DFT results

HSE06 on r2SCAN geometries run on a-In–Ga–Zn–O with cation ratio In:Ga:Zn = 1:4:1, Ga atom (bonded to 4 O at 1.82 to 1.87 Å), defect-free, quenched sample 7 (remark: such values missed their lab check; a learned potential made the glass) finished: C_Q(⁷¹Ga) = -4.4 MHz
r²SCAN run on amorphous oxide of Ga and Zn in the atomic ratio 5:1, Ga atom (bonded to 6 O; 3.55 Å from the defect) at interstitial H (charge +1; as a hydroxyl; nearest metals Ga at 2.5 Å, Ga at 2.6 Å, Ga at 3.1 Å, Ga at 3.4 Å and Ga at 3.5 Å) (remark: such values missed their lab check; a learned potential made the glass; the sign means little, as η is near 1) finished: C_Q(⁷¹Ga) = 6.5 MHz, EFG asymmetry parameter η = 0.91